ordered W₀.₅Mo₀.₅O₃ in P3m1, ordering with P3m1 symmetry, 67% of pairs unlike
functional: DFT (PBEsol)
ΔEf: -2.08 eV atom⁻¹

CaMn₂P₂ in I4/mmm, ferromagnetic
functional: SOGGA11
remark: doubtful: it includes the strain energy of another functional's geometry
ΔEf: -0.82 eV atom⁻¹

BaAg₂TiTeS₂Se in P1
functional: DFT-LDA
remark: doubtful: it includes the strain energy of another functional's geometry
ΔEf: -1.01 eV atom⁻¹

ScNiZnAl in F4̄3m
functional: RPA@r²SCAN
ΔEf: -0.47 eV atom⁻¹